- In(101) on a ZrO2(001) (tetragonal zirconia type) substrate: r2SCAN+rVV10 (remark: this method failed a lab check: a work of adhesion's change between two substrates) work of separation 0.50 J/m², work of adhesion (at most twice the metal's surface energy) 0.50 J/m², contact angle 92 degrees
- ZnSb2O6(100) with a LaOCl(001) overlayer: r2SCAN+rVV10 work of separation 0.53 J/m², shortest distance across 2.30 Å, interface dipole -0.35 eV
- P-31m PbSb2O6(10-12) on F-43m GaP(100): r2SCAN+rVV10 work of separation 1.72 J/m², shortest distance across 1.84 Å, interface dipole 0.42 eV
- KHgF3(100) with a Ho2O2Se(0001) overlayer: r2SCAN+rVV10 work of separation 1.56 J/m², shortest distance across 2.08 Å, interface dipole 0.16 eV
- MoSe2(0001) with a MgTe2O5(110) overlayer: r2SCAN+rVV10 work of separation 0.28 J/m², shortest distance across 3.13 Å, interface dipole 0.26 eV
- RbNdSe2(0001) with a VN(100) overlayer: r2SCAN+rVV10 (remark: this method failed a lab check: work of separation) work of separation 0.26 J/m²
- R-3m RbYS2(10-14) on P-62m SrP(10-10): r2SCAN+rVV10 work of separation 0.73 J/m², shortest distance across 2.81 Å, interface dipole -0.22 eV
- KSnAs(10-10) with a SrS(100) overlayer: r2SCAN+rVV10 work of separation 0.55 J/m², shortest distance across 2.65 Å, interface dipole -0.57 eV
- TiAl(001) with an AuSn(10-10) overlayer: r2SCAN+rVV10 work of separation 3.31 J/m², shortest distance across 2.73 Å, contact potential -0.31 eV
- P21/m HfSe3(001) on C2/c YNbO4(010): r2SCAN+rVV10 work of separation 0.35 J/m², shortest distance across 3.15 Å, interface dipole -0.28 eV
- SrSb2O6(10-12) with a Cu2ZnSnS4(100) overlayer: r2SCAN+rVV10 work of separation 0.80 J/m², shortest distance across 2.04 Å, interface dipole -0.35 eV
- InGaSb2(001) [zincblende (100)] with a ScAl3(100) overlayer: r2SCAN+rVV10 (remark: this method failed a lab check: work of separation) work of separation 1.27 J/m²